{"formula": "HgSc4P4Te", "sg": "R3m", "xc": "AM05", "computed band gap [eV]": 0.0}
{"formula": "CsCoS2", "sg": "Immm", "xc": "PBEsol", "computed band gap [eV]": 0.0}
{"formula": "In2Al4PSb5", "sg": "Cm", "xc": "PBEsol", "computed band gap [eV]": 0.3}
{"formula": "BaPd2O4", "sg": "P21/m", "xc": "HSE06", "computed band gap [eV]": 2.2}
{"formula": "MgZr2Pt9", "sg": "P4/mmm", "case": "lattice parameters set to MgTi2Pt9 values", "xc": "PBEsol", "computed band gap [eV]": 0.0}
{"formula": "ordered Sn0.5Ge0.5O", "sg": "Pc", "case": "(010) plane strained biaxially by +1%, remaining dimensions unchanged", "xc": "DD-RSH-CAM", "computed band gap [eV]": 2.7}
{"formula": "Zr4NbN5", "sg": "R-3m", "xc": "WC", "computed band gap [eV]": 0.0}
{"formula": "TiNi3Si2", "sg": "C2/m", "case": "on the lattice of ZrNi3Si2", "xc": "HISS", "computed band gap [eV]": 0.0}
{"formula": "chalcopyrite AgGaTe2", "case": "pressurized to 0.5 GPa", "xc": "HSE06", "computed band gap [eV]": 1.2, "expt.": "AgGaTe2 (chalcopyrite, I-42d) at ambient pressure: band gap = 1.32 eV (298 K, direct)"}
{"formula": "Ge2SSeTe2", "sg": "P2", "xc": "HSE06", "computed band gap [eV]": 1.1}
{"formula": "CoNiSi4", "sg": "Pmmn", "case": "-1.5% biaxial strain in the (100) plane", "xc": "LAK", "computed band gap [eV]": 0.0}
{"formula": "AuHg2InS4", "sg": "Cm", "xc": "r²SCAN0", "computed band gap [eV]": 0.8}
{"formula": "Ir6ZnAl5", "sg": "Cmmm", "xc": "HSE06", "computed band gap [eV]": 0.0}
{"formula": "C17H13F3O5S", "sg": "P-1", "case": "pressurized to 2 GPa", "xc": "r²SCAN+D3(BJ)", "computed band gap [eV]": 1.6}
{"formula": "Ta2CdBr6", "sg": "C2/m", "xc": "r²SCAN+rVV10", "computed band gap [eV]": 0.0}
{"formula": "Ti3Rh2Cu", "sg": "P-3m1", "xc": "PBEsol", "computed band gap [eV]": 0.0}
{"formula": "Mn2RuAuSb2", "sg": "P-4m2", "case": "+1% uniaxial strain along [110]", "xc": "PBEsol+DMFT", "computed band gap [eV]": 0.0}
{"formula": "MgZrS2", "sg": "P63/mmc", "case": "on the lattice of MgZrSe2", "xc": "LDA", "computed band gap [eV]": 0.3}
{"formula": "GaSnBi", "sg": "I4mm", "case": "(100) plane strained biaxially by +1%, remaining dimensions unchanged", "xc": "rev-vdW-DF2", "computed band gap [eV]": 0.0}
{"formula": "PdO2F2", "sg": "P-1", "case": "at 2 GPa", "xc": "PBEsol+DMFT", "computed band gap [eV]": 1.4}
{"formula": "Ni3Ag", "sg": "I4/mmm", "xc": "HSE06", "computed band gap [eV]": 0.0}
{"formula": "Se", "sg": "R-3m", "case": "pressurized to 2 GPa", "xc": "HSE06+D3(BJ)", "computed band gap [eV]": 0.0, "expt.": "Se (P3121) at ambient pressure: band gap = 1.8 eV (0 K)"}
{"formula": "Be2CdTe3", "sg": "I4/mmm", "xc": "LDA", "computed band gap [eV]": 0.0}
{"formula": "C7H3IN4", "sg": "P21", "case": "pressurized to 4.5 GPa", "xc": "HSE06+D3(BJ)", "computed band gap [eV]": 3.0}